Simulation summary

Calculations on LaYSi (P4/nmm) with r2SCAN meta-GGA yield a ρλ along the worst axis of 33.6 ×10⁻¹⁶ Ω m² and a transport spin polarization of 41 %.